compound  case  method  remark  result
O-vacancy defect near the interface of an amorphous La2O3 film on amorphous HfO2  z = 2.3 Å into a-La2O3 (z = 0 at interface 1), bonding neighbors: 4 La  HISS  one site in one model; the glass itself may hold the carrier; the same calculation in HSE06 missed its lab check  ε(0/-1) − E_VBM, a-La2O3 4.58 eV
oxygen-vacancy–nitrogen complex near the interface of an amorphous La2O3 film on amorphous SiO2  in the amorphous La2O3, 0.5 Å away from interface 1  HSE  one site in one model; the glass itself may hold the carrier; a lower electronic state wasn't relaxed; includes a wider rearrangement of the stack; this method missed its lab check  ε(+3/+2) − E_VBM, a-La2O3 0.25 eV